Calculated properties

## Zn3CdSi4As8 in C2
MS1 results
harmonic mean of the directional hole effective masses: 0.210 m₀

## AlCuSSe in Cc, No. 9
r2SCAN results
harmonic mean of the directional hole effective masses: 0.604 m₀

## FeLiCs₂Cl₆ in Fm3̄m, No. 225
r2SCAN+rVV10 results
remark: not the ground state; doubtful
harmonic mean of the directional hole effective masses: 1.245 m₀

## AuYSrSe₃ in P2₁/m, No. 11
GAM results
harmonic mean of the directional hole effective masses: 0.463 m₀